DFT results

When TiRuSr2O6 (space group P4/mmm) is calculated with PBE, the enthalpy of formation is -2.49 eV atom⁻¹.